DFT results

Within DFT-r2SCAN, tetragonal Fe-Ni-Ga compound Fe2NiGa4 (space group I4/mmm, #139) is found to have a volume per atom of 14 Å3/atom. Within r2SCAN+rVV10, trigonal iron selenide FeSe2 (space group P-3m1, #164) is found to have a density of 6.07 g/cm³, a cohesive energy (E_coh) of 3.69 eV/atom and a total DOS at the Fermi energy of 0.629 per eV per atom. When FeSe2 (ferroselite, Pnnm) is measured, the density is 7.134 g/cm³ (298 K, X-ray cell volume). orthorhombic magnesium tantalum nitride Mg2TaN3 (space group Fddd, #70) was studied in r2SCANh, where its calculated Eg (direct) equals 2.18 eV, its calculated band gap in the presence of spin-orbit coupling equals 2.15 eV, its density equals 7.28 g/cm³ and its ΔE vs. competing phases equals -216 meV per atom. Within DFT-r2SCAN, tetragonal lanthanum palladium vanadium oxide LaPd2VO6 (space group P42/nbc, #133) is found to have a volume per atom of 13 Å3/atom. Within spin-polarised G₀W₀@HSE06, Cu2ZnMnIn2O6 (space group Pm) is found to have an energy of the lowest unoccupied d state relative to the CBM (G0W0 on HSE06) of 4.32 eV. Rh2ZrS5 (space group P-1) was studied in r2SCAN+rVV10, where its formation energy per atom equals -0.9 eV/atom. Within DFT-r2SCAN, triclinic Na2GaBO4 (space group P-1, #2) is found to have a density of 3.83 g/cm³ and a cohesive energy (E_coh) of 5.00 eV/atom. Within DFT-HSE06, triclinic thallium magnesium osmium oxide TlMg2OsO6 (space group P-1, #2) is found to have a calculated energy band gap of 1.3 eV. Within DFT-r2SCAN, monoclinic magnesium vanadium oxide Mg5VO6 (space group C2/m, #12) is found to have a bulk modulus B0 of 171 GPa. Within DFT-r2SCAN, orthorhombic Ta-Mn-Co-Al compound Ta4Mn5CoAl2(011) (space group Amm2, #38) is found to have an E_surf of 2.5 J/m². trigonal niobium chromium carbide NbCr2C2(01-11) (space group P-3m1, #164) (no spin) was studied in DFT-PBEsol, where its E_surf equals 2.7 J/m². Within DFT-r2SCAN, monoclinic Fe-Ni-Ir compound Fe2Ni2Ir (space group C2/m, #12) is found to have a maximum local moment m_max of 3.12 μ_B, a saturation magnetisation μ_0M_s of 1.59 T, a magnitude of the spin polarisation of the Fermi-level density of states of 40 % and an energy gain of the FM state over the most stable alternative spin configuration of 33 meV per magnetic atom. orthorhombic molybdenum nitride Mo3N4 (space group Pbcn, #60) was studied in DFT-r2SCAN, where its formation energy per atom equals -0.6 eV/atom. Fe4Ge3 (space group Cmcm) was studied in DFT-r2SCAN, where its formation energy per atom equals 0.0 eV/atom. Within r2SCAN+U, monoclinic nickel vanadium oxide Ni3VO5 (space group P21/m, #11) is found to have a density of 5.69 g/cm³ and a ΔE vs. competing phases of 18 meV per atom. Within DFT-PBEsol, tetragonal cobalt palladium sulfide CoPd3S4(111) (space group P42/m, #84) is found to have a WF of 5.2 eV. Within DFT-r2SCAN, orthorhombic Lu-Sc-V-Fe compound LuScVFe3(001) (space group Cmc21, #36) is found to have an E_surf of 2.0 J/m². Within DFT-r2SCAN, La2Fe4AlSi3 (space group Amm2) (remark: the magnetic order is undecided) is found to have a maximum local moment m_max of 2.62 μ_B, a saturation magnetisation μ_0M_s of 0.00 T, a magnitude of the spin polarisation of the Fermi-level density of states of 0.00 % and an energy gain of the FM state over the most stable alternative spin configuration of -4 meV per magnetic atom. orthorhombic magnesium cobalt germanide Mg3Co4Ge3 (space group Cmcm, #63) was studied in DFT-r2SCAN, where its volume per atom equals 15 Å3/atom. Pd2SeS (space group P2/m) was studied in r2SCAN+rVV10, where its volume per atom equals 18 Å3/atom. LiBe4In4Al5Si6N20 (space group Pc) (gap: HSE06, wavelength: 589, thickness: 500) was studied in r2SCAN with independent particles and HSE06's gap, where its variation of the optical absorption onset with polarisation equals 0.06 eV, its optical absorption coefficient α at 589 nm equals 0.00 per μm, its photovoltaic efficiency limit for an absorber thickness of 500 nm equals 0.0 %, its ε∞ (IPA) equals 4.41 and its Abbe number equals 38.1. trigonal nickel zirconium sulfide Ni2ZrS4 (space group P3m1, #156) was studied in r2SCAN+rVV10, where its maximum local moment m_max equals 1.23 μ_B, its saturation magnetisation μ_0M_s equals 0.00 T and its magnitude of the spin polarisation of the Fermi-level density of states equals 55 %. tetragonal Cs4Sb2IBrCl10 (space group P4/mmm, #123) was studied in HSEsol, where its calculated energy band gap equals 0.8 eV. Within DFT-r2SCAN, orthorhombic titanium tungsten silicide TiW3Si2 (space group Pmn21, #31) is found to have a density of 12.19 g/cm³, a ΔE vs. competing phases of 93 meV per atom, a cohesive energy (E_coh) of 6.60 eV/atom and a total DOS at the Fermi energy of 0.50 per eV per atom.